{"compound": "the gas-phase ion-pair formation e⁻ + P(NMe2)2 → P(NMe2)⁺ + NMe2⁻ + e⁻", "method": "CCSD(T)//ωB97X-D3(BJ)", "remark": "not checked against measurements", "thermodynamic energy threshold E_thr at 0 K [eV]": 9.08}
{"compound": "a-SiO2 (4.1 OH/nm²)", "system": "reaction [C7H17NO2Si]H* + Hf(NMe2)4 → [C7H17NO2Si]Hf(NMe2)3* + HNMe2 (Hf(NMe2)4 = tetrakis(dimethylamido)hafnium) at a full inhibitor layer of (3-aminopropyl)triethoxysilane (bound by APTES + H* → SiC7H18NO2* + C2H6O; 1.4 per nm²), 1.45 nm² cell, gas at 10 Pa", "method": "transition-state theory on ωB97M-V//r²SCAN+rVV10", "remark": "not checked against measurements; a higher saddle may lie on the way; one patch of a glass that a learned potential made; the slab has a lower form; with estimated vibrations", "log10(net TOF / s⁻¹) at 150 °C, without competing reactions": 0.4, "log10(net TOF / s⁻¹) at 250 °C, without competing reactions": -0.2, "log10(net TOF / s⁻¹) at 350 °C, without competing reactions": -0.6}
{"compound": "SiCl3OC(CH3)(CHC(CH3)(O)) surface species on Ni/Si-terminated NiSi(111)", "method": "detailed balance with unit sticking on rev-vdW-DF2", "remark": "this method missed its lab check on binding energies; a lower, chelated state may have been missed", "desorption rate constant at 200 °C, log10(k/s⁻¹)": -2.6, "desorption rate constant at 300 °C, log10(k/s⁻¹)": 1.2, "desorption rate constant at 400 °C, log10(k/s⁻¹)": 3.8}
{"compound": "clean monoclinic HfO2(001) surface", "system": "C atom (bonded to 2 H, O and C) of intact adsorbed EtOH, coverage 0.95 per nm²", "method": "PBEsol ΔSCF on r²SCAN+rVV10 geometries", "remark": "its lab check passed, but had no case like this; the surface is metastable, as it has a lower form; at best metastable, as a reacted form is lower", "C 1s core-electron binding energy (CEBE) from the adsorbate-free substrate's vacuum level on a scale anchored to one measured line [eV]": 292.51}
{"compound": "the aqueous cleavage of the Si-O bond of Si(OH)F2-OSiH3 (a cluster model of SiO2) by H2F3⁻", "system": "3 further explicit waters, etchant at 1 mol/L, associative path", "method": "PBE0-D3(BJ)/SMD//B3LYP-D4", "remark": "this method missed its lab check", "largest free energy barrier at 25 °C measured from the reactants or any preceding minimum [kJ mol⁻¹]": 29.5, "log₁₀(k_TST/s⁻¹) per bond (25 °C, [etchant] = 1 M)": 7.6}
{"compound": "Cu", "space_group": "No. 225", "system": "diffusion of the Al(Cu)-V(Cu) complex, path: the lowest for long-range travel", "method": "GGA-PBEsol", "remark": "a rival form or path lies close; this method missed its lab check", "Em(ΔV/V0 = -1.5%, hydrostatic strain) [eV]": 0.802, "Em(ΔV/V0 = +1.5%, hydrostatic strain) [eV]": 0.753, "migration energy at -2% biaxial strain in the (111) plane for the most favorable orientation [eV]": 0.816, "migration energy at +2% biaxial strain in the (111) plane for the most favorable orientation [eV]": 0.721, "minimum hopping barrier among orientations at ε = -1% under uniaxial stress σ ∥ [100] [eV]": 0.751, "minimum hopping barrier among orientations at ε = +1% under uniaxial stress σ ∥ [100] [eV]": 0.723}
{"compound": "CH3OH(a) → CH3(a) + OH(a), TiN(100), N/Ti termination", "method": "r²SCAN+rVV10//rev-vdW-DF2", "remark": "the same calculation in rev-vdW-DF2 missed its lab check", "forward barrier Ea,fwd, referenced to the adsorbed reactant [eV]": 1.15, "TS energy vs. gas-phase reactant [eV]": 0.31}
{"compound": "H_i near the Al2O3/4H-SiC(0001) interface", "system": "2.5 Å into the 4H-SiC from interface 1, the Si face, (0001), of 4H-SiC against Al2O3, bonded to 1 C + 1 Si at charge +1, bonded to 3 Si at charge -1", "method": "HSE06", "remark": "one site in one model; its depth differs with its charge; this method missed its lab check", "effective U for charge state 0 [eV]": -1.49}
{"compound": "β-Ga2O3 (C2/m) with Ti on 2.5% of the Ga sites (9.5×10²⁰ cm⁻³)", "system": "periodic array of neutral dopants, site beside 6 O, at the undoped r2SCAN lattice, no spin-orbit coupling", "method": "r²SCAN", "remark": "not checked against measurements; one dopant per cell can't show mixed charge states; dopant states pin the Fermi level, so the carrier count is an estimate", "free-electron-to-donor ratio n/ND": 0.14}
{"compound": "an isolated pair of neutral V and Te atoms", "system": "lowest electronic state found, spin-unrestricted", "method": "scalar-relativistic Hartree-Fock", "remark": "unlike r2SCAN's", "net number of unpaired spins at a separation of 1 Å": 3, "net number of unpaired spins at a separation of 1.5 Å": 5, "net number of unpaired spins at a separation of 1.6 Å": 5}
{"compound": "InAs", "space_group": "No. 216", "system": "C_In at the (111) intrinsic stacking fault, charge +1", "method": "r²SCAN (VASP)", "Q_Bader(C), site nearest the fault plane [e]": -0.8, "minimum C–As separation for the site nearest the fault plane [angstrom]": 2.109, "C off-site displacement (site nearest the fault plane) [angstrom]": 0.03, "QTAIM charge of C at a site remote from the fault [e]": -0.8, "minimum C–As distance far from the fault plane [angstrom]": 2.113, "off-center displacement of C far from the fault [angstrom]": 0.00}
{"compound": "amorphous indium gallium zinc oxide with an atomic ratio of In:Ga:Zn = 2:1:1", "system": "O atom (bonded to 2 In, 1 Ga and 1 Zn; 3.59 Å from the defect) at an O vacancy holding two H (charge 0; as two H on metals; the missing O was bonded to 3 In and 1 Zn; nearest metals In at 2.0 Å, In at 2.2 Å, In at 2.3 Å, Zn at 3.1 Å and Ga at 3.6 Å)", "method": "HSE06 on r²SCAN geometries", "remark": "such values missed their lab check; a learned potential made the glass", "electric quadrupole coupling constant C_Q of the O-17 nucleus [MHz]": -1.31}
{"compound": "aqueous-phase complex formation equilibrium [Au(H2O)4]³⁺ + C3H3N2⁻ ⇄ [Au(C3H4N2)(OH)(H2O)2]²⁺ + H2O", "system": "ligand, in any protonation state: imidazole", "method": "ωB97M-V/SMD//B3LYP-D4 with 12 explicit outer waters plus a DLPNO-CCSD(T) correction found without them", "remark": "the same calculation in ωB97M-V/SMD missed its lab check; the method's mean absolute error on like measurements is 2.3 log units", "log₁₀ K_bind (25 °C)": 34.5}
{"compound": "amorphous indium gallium zinc oxide with an atomic ratio of In:Ga:Zn = 1:1:2", "system": "Zn atom (bonded to 5 O; 2.64 Å from the defect) at interstitial H (charge +1; as a hydroxyl; nearest metals Zn at 2.4 Å, Zn at 2.6 Å, Zn at 2.9 Å, In at 2.9 Å and In at 3.4 Å)", "method": "HSE06 on r²SCAN geometries", "remark": "such values missed their lab check; a learned potential made the glass", "⁶⁷Zn C_Q [MHz]": 21.3}
{"compound": "rupture of the Si–N linkage of the Si(OH)2-NH moiety in a ring-shaped silicon nitride model cluster, Si(OH)2NH(SiH2NH)2, by HF in water", "system": "3 further explicit waters, etchant at 1 mol/L, associative path", "method": "ωB97M-V/SMD//B3LYP-D4", "remark": "this method missed its lab check", "complexation free energy at 25 °C (reactant complex minus separated reactants) [kJ mol⁻¹]": 27.0, "Gibbs free energy of the first transition state (Si-F bond formation) relative to the separated reactants at 25 °C [kJ mol⁻¹]": 39.3, "free energy of the adduct intermediate relative to the isolated reactants at 25 °C [kJ mol⁻¹]": -9.3, "Gibbs energy of the Si–N cleavage transition state (TS2) at 25 °C measured from the reactants at infinite separation [kJ mol⁻¹]": -7.1, "free energy of the product complex with respect to the isolated reactants at 25 °C [kJ mol⁻¹]": -43.5}
{"compound": "gas-phase dissociation MoMe(CO)3 → MoMe(CO)2 + CO", "method": "r²SCAN-D4//ωB97X-D3(BJ)", "remark": "not checked against measurements", "bond dissociation energy (BDE) at 0 K [eV]": 1.96}
{"compound": "oxygen vacancy with incorporated hydrogen near the interface between amorphous HfO2 and the amorphous In2O3 beneath it", "system": "1.0 Å into the amorphous HfO2 from interface 1", "method": "r²SCAN", "remark": "one site in one model; a lower structure may be missing; the passivant doesn't stay bonded at the defect; a nearby site is lower; a lower state of another sort isn't counted; its depth differs with its charge; not checked against measurements", "passivation energy with respect to molecular H2 for EF at midgap of amorphous In2O3 (exothermic < 0) [eV]": -1.65}
{"compound": "thermal ALD of Ir on Ir(211) from Ir(CH2CHCHCH2)Cp, then H2", "system": "doses: 10 Pa for 2 s then 100 Pa for 10 s, with 5 s purges", "method": "a mean-field microkinetic model on optB88-vdW//rev-vdW-DF2 (worse than guessing on published processes)", "remark": "this model missed its lab check; every site acts as a step edge in the model; the precursor already loosens a ligand as it lands; the model has no sink for the precursor's carbon, so any that stays limits growth; no sign that the precursor is stable; the window has gaps", "maximum ALD window temperature in a 50–400 °C scan [°C]": 400}
{"compound": "CCCC* → CCC* + C* on Mo(321)", "method": "harmonic transition-state theory on r²SCAN+rVV10//rev-vdW-DF2", "remark": "the same calculation in rev-vdW-DF2 missed its lab check on barriers; the saddle has no imaginary mode on a rigid slab", "log10 of the forward rate constant in s⁻¹ at 200 °C": 1.6, "log10 of the forward rate constant in s⁻¹ at 300 °C": 3.5, "log10 of the forward rate constant in s⁻¹ at 400 °C": 4.9, "base-10 logarithm of the per-site reverse rate constant in s⁻¹ at 300 °C and unit coverages": 1.0}
{"compound": "otherwise H-terminated Ge(110)", "system": "band of the Si-H stretch of SiH2 bonded to C and Ge (2 modes per cell) at the reacting site after the step SiH3CH3(g) → SiH2CH3* + H* (at two bonded surface atoms (bare Ge and bare Ge)), 1.4 nm² cell", "method": "GGA-PBEsol", "remark": "the product may have lower forms", "average length of the stretching bonds [angstrom]": 1.501}
{"compound": "InGaZnO4 quenched into the amorphous state at 270 K ps⁻¹", "system": "Ga atom (bonded to 5 O at 1.83 to 2.05 Å), defect-free, quenched sample 8", "method": "r²SCAN", "remark": "such values missed their lab check; a learned potential made the glass", "⁷¹Ga QCC (C_Q) [MHz]": -17.1, "EFG asymmetry parameter η": 0.48}
{"compound": "Co(CO)3(NO) on H-covered Ru(0001) (θ_H = 1 ML, fcc hollows)", "system": "coverage 0.99 per nm², reacted: CoC3HNO4 (with H from the surface, on H and Ru)", "method": "r²SCAN+rVV10", "remark": "not checked against measurements; other products may be lower", "reactive adsorption energy E_ads vs. gas-phase adsorbate (more negative = stronger binding) [eV]": -0.83}
{"compound": "amorphous Ga-Zn-O with Ga:Zn = 1:1", "system": "O atom (of those within 4 Å) whose 1s level changes most at interstitial H (charge -1)", "method": "r²SCAN ΔSCF", "remark": "not checked against measurements; a learned potential made the glass; without the cell's charged background, about 0.2 eV higher per unit of positive charge; some sites include a lasting rearrangement of the glass; most sites probably have a lower form", "average O 1s chemical shift from the mean oxygen binding energy in the defect-free film (8 sites) [eV]": -0.27, "XPS binding-energy shift of O 1s from the oxygen average in the defect-free film (lowest value among 8 sites) [eV]": -0.87, "maximum ΔEB(O 1s) over 8 sites, referenced to the mean for O in the defect-free film [eV]": 0.26}
{"compound": "amorphous indium gallium zinc oxide with an atomic ratio of In:Ga:Zn = 1:3:6", "system": "Ga atom (bonded to 4 O; 3.73 Å from the defect) at an O vacancy holding two H (charge +2; as one H on metal and a hydroxyl; the missing O was bonded to 1 Ga and 3 Zn; nearest metals Ga at 1.8 Å, Zn at 2.1 Å, Zn at 2.3 Å, Zn at 2.8 Å and Zn at 3.3 Å)", "method": "HSE06 on r²SCAN geometries", "remark": "such values missed their lab check; a learned potential made the glass; the structure isn't a minimum in HSE06", "⁷¹Ga QCC (C_Q) [MHz]": 11.2}
{"compound": "RuAl", "space_group": "Pm-3m", "system": "(401) surface, unreconstructed, vicinal to Al-ended (100), second lowest-energy edge termination in PBEsol at midway chemical potentials, whose least coordinated atom is Al with 8 neighbours, with 0.5 fewer Al atoms per period than the crystal and its terraces would have", "method": "LDA on rescaled PBEsol geometries", "remark": "not checked against measurements", "workfunction [eV]": 4.0}
{"compound": "three-coordinated Si defect (2 × Si, 1 × O neighbors) near the interface of Si(001) with a SiO2/HfO2 stack, SiO2 next to the Si", "system": "0.5 Å into the Si from interface 4, the lower (001) face of Si against SiO2, total charge 0, reaction: among the atoms of Si-H + HF, a step that breaks Si-H, O-H and Hf-F and forms Si-F, Hf-H and H-H", "method": "r²SCAN", "remark": "one path at one site in one model; a more direct path may be much lower; not checked against measurements", "reverse energy barrier [eV]": 2.63}
{"compound": "one Li atom on free-standing pristine monolayer 1H-MoTe2", "method": "r²SCAN+rVV10", "remark": "this method missed its lab check", "maximum binding energy over all sites, relative to the free atom (positive = bound) [eV]": 1.49, "saddle-point energy for passing through, measured from the free-atom limit [eV]": 0.01, "adsorption energy at the most stable site relative to bulk Li, negative if more stable than the bulk [eV]": 0.13, "relative energy of the pass-through transition state (zero: Li atom in its bulk) [eV]": 1.63}
{"compound": "hydroxylated (-111) surface of monoclinic ZrO2 with 4.5 bridging OH groups per nm²", "system": "surface O atom (bonded to H and Zr, and to Hf of the adsorbate; 0.4 Å above the adsorbate-free surface's top heavy atom) beside the adsorbed product of the step O-H* + HfCl4 → O-HfCl3* + HCl, coverage 0.75 per nm²", "method": "r²SCAN on r²SCAN+rVV10 geometries", "remark": "the product may have lower forms", "ground-state partial charge on O from Bader analysis [e]": -1.30, "atoms-in-molecules (AIM) charge on O with the core vacancy present and its charge counted [e]": -0.81}
{"compound": "a-TiO2 (4.1 OH/nm²)", "system": "reaction C3H9OSi* + H2 → C3H10OSi + H* at a full inhibitor layer of (dimethylamino)trimethylsilane (bound by SiMe3(NMe2) + H* → SiC3H9* + C2H7N; 3.4 per nm²), 1.46 nm² cell", "method": "r²SCAN+rVV10", "remark": "one patch of a glass that a learned potential made", "dTS(H–O) of the bond formed in the reaction [angstrom]": 1.11, "dTS(H–Ti) of the bond formed in the reaction [angstrom]": 1.89, "interatomic H–H distance at the TS for a bond that breaks [angstrom]": 1.14, "O–Ti separation at the saddle point for the bond that breaks [angstrom]": 2.06, "lower bound on the magnitude of the imaginary vibrational frequency at the transition state [1/cm]": 668, "ΔZPE‡ relative to the separated reactants [eV]": 0.10}
{"compound": "substitutional Ni atom in the top layer of W(110)", "method": "rev-vdW-DF2", "remark": "this method missed its lab check on pure metals", "ΔE_subst with ferromagnetic Ni(s) as source and W(s) as sink [eV]": 0.05, "segregation energy E_seg with respect to the same type of site at a depth of 4.4 Å (negative if this site is favoured) [eV]": -1.02}
{"compound": "interstitial Ru in a-Si:H with 10 at.% H", "system": "mean over cells' lowest sites", "method": "r²SCAN", "remark": "not checked against measurements; a learned potential made the glass; an electronic state is unsure", "(0/−) thermodynamic transition level above the valence band edge [eV]": 0.70}
{"compound": "an extra O atom in amorphous TiN", "system": "in one cell, at the most stable site, with nearby atoms Ti 1.95, Ti 1.99, Ti 2.02, Ti 2.05 Å away, without zero-point energy", "method": "r²SCAN", "remark": "not checked against measurements; a learned potential made the glass", "solution energy Es per dissolved atom at the energetically preferred site, from O2 gas (spin S = 1) [eV]": -4.78}